First-principles data

orthorhombic La2ScSi2 (space group Immm)
functional: r²SCAN
3p orbital population per Si atom (occupied states): 3.0
band center ε_3p − EF of occupied Si states: -2.16 eV

trigonal CaTiIrO6 (space group P-31c)
functional: r²SCAN
3d orbital population per Ti atom (occupied states): 1.9
barycentre of the filled part of the Ti 3d band referenced to the valence band edge Ev: -3.66 eV
5d orbital population per Ir atom (occupied states): 6.0
barycentre of the filled part of the Ir 5d band referenced to the valence band edge Ev: -5.01 eV
2p orbital population per O atom (occupied states): 4.9
barycentre of the filled part of the O 2p band referenced to the valence band edge Ev: -2.95 eV

antiperovskite Fe3RhN
functional: r²SCAN
volume-specific absorption cross-section σ_abs/V of a small sphere in H₂O (400–700 nm): 12 μm²/μm³
volume-specific absorption cross-section σ_abs/V of a small sphere in H₂O (700–1350 nm): 6.1 μm²/μm³

monoclinic Ni2B (dinickel boride) (space group C2/m)
functional: r²SCAN
unscreened Drude plasma frequency ħω_p: 4.25 eV
lowest bare plasma energy over all polarisations: 3.95 eV
energy of the lowest plasmon mode: 22.43 eV
plasmonic quality factor −ε1/ε2 at 633 nm: 0.26
fraction of incident sunlight absorbed by an opaque specimen: 38 %
T_vis of a 10 nm film: 24 %

orthorhombic ZnSc2S4 (space group Pnma)
functional: r²SCAN
avg. Bader vol. (Zn): 12.9 Å³
avg. Bader vol. (Sc): 10.2 Å³
avg. Bader vol. (S): 27.9 Å³

trigonal Ba3InSn2O9 (space group P-3m1)
functional: r²SCAN
5p orbital population per Ba atom (occupied states): 5.9
band center ε_5p − EF of occupied Ba states: -10.29 eV
5s orbital population per In atom (occupied states): 0.5
band center ε_5s − EF of occupied In states: -5.42 eV
5p orbital population per In atom (occupied states): 0.7
band center ε_5p − EF of occupied In states: -3.11 eV

monoclinic MgZn3Ga (space group P2_1/m)
functional: r²SCAN
principal EFG component Vzz at the Mg site: 1.57 ×10²¹ V/m²
EFG asymmetry parameter η at the Mg site: 0.11
Mg quadrupolar coupling magnitude: 7.54 MHz
highest-frequency Mg NQR line: 2.26 MHz
principal EFG component Vzz at the Ga site: 4.45 ×10²¹ V/m²
EFG asymmetry parameter η at the Ga site: 0.96

tetragonal La5AgAu4 (space group P4/mmm)
functional: r²SCAN
principal EFG component Vzz at the Ag site: 1.23 ×10²¹ V/m²
EFG asymmetry parameter η at the Ag site: 0.00

orthorhombic Mn2Rh3Si (space group Cmmm)
functional: r²SCAN
V/N: 13.5 A^3/atom

monoclinic C9H13N3O5 (space group P2_1)
functional: r2SCAN+rVV10
calculated band gap: 4.48 eV

W3Co3C (space group Fd-3m)
functional: r²SCAN
volume dependence of the magnetic moment, ∂ln m/∂ln V: 2.04
K: 294 GPa

Mg3Au2Ga3 (space group Cmcm)
functional: r²SCAN
bare plasma frequency ωpl: 5.34 eV
√⟨v_F²⟩: 7.92 ×10⁵ m/s
product of electrical resistivity ρ and carrier mean free path λ: 15.0 ×10⁻¹⁶ Ω m²
smallest principal plasma frequency: 4.11 eV
maximum plasma energy ħω_p: 6.16 eV
resistivity scaling figure of merit ρλ for the best axis: 12.1 ×10⁻¹⁶ Ω m²